With DFT-r2SCAN, we obtain for LiMn2BO4 in I-42m a density of 4.00 g/cm³, an energy above competing phases of 61 meV/atom and a cohesive energy of 5.38 eV/atom.
With r2SCAN+rVV10, we obtain for PdTeCl2 in P-1 a density of 5.22 g/cm³, an energy above competing phases of 4 meV/atom and a cohesive energy of 3.05 eV/atom.
With DFT-r2SCAN, we obtain for CaGa2N2 in P63/mmc a density of 5.23 g/cm³, an energy above competing phases of 9 meV/atom and a cohesive energy of 4.24 eV/atom.
Calculations on Cs2PdI2Br4 in I4/mmm with r2SCAN+rVV10 yield a density of 4.99 g/cm³, an energy above competing phases of -9 meV/atom and a cohesive energy of 2.77 eV/atom.
Calculations on Tl2MnO4 in P-3m1 with r2SCAN+rVV10 yield a density of 7.94 g/cm³, an energy above competing phases of 143 meV/atom and a cohesive energy of 4.01 eV/atom.
With r2SCAN+rVV10, we obtain for Pb2HgO2Br2 in C2/m a density of 8.33 g/cm³, an energy above competing phases of -53 meV/atom and a cohesive energy of 3.29 eV/atom.
With DFT-r2SCAN, we obtain for CdZn2MnS4 in P3m1 a density of 4.12 g/cm³, an energy above competing phases of 30 meV/atom and a cohesive energy of 3.33 eV/atom.
Calculations on AlMoI2Br4 in Pmc21 with r2SCAN+U+rVV10 yield a density of 4.31 g/cm³ and an energy above competing phases of 33 meV/atom.
With DFT-r2SCAN, we obtain for Ca2H(BH4)3 in Pm a density of 1.25 g/cm³, an energy above competing phases of 29 meV/atom and a cohesive energy of 3.35 eV/atom.
With r2SCAN+rVV10, we obtain for AgZr3Te6 in R-3 a density of 6.58 g/cm³, an energy above competing phases of 30 meV/atom, a cohesive energy of 4.53 eV/atom and a states at Fermi level of 0.36 per eV per atom.
Calculations on NaFe11O16 in P2/m with r2SCAN+U yield a density of 4.94 g/cm³, an energy above competing phases of 13 meV/atom and a states at Fermi level of 0.10 per eV per atom.
With r2SCAN+D4, we obtain for As2O2Cl6 in P21/c a density of 2.77 g/cm³ and an energy above competing phases of -4 meV/atom.